Simulation summary

SevenNet-0+D3(BJ) (machine-learned potential) run on Mg4S5Te3Zn4 (space group P3m1), substitutional P on the S site (P_S) (site 3 of 5), 1/15 substitution finished: substitution energy E_sub = 1.79 eV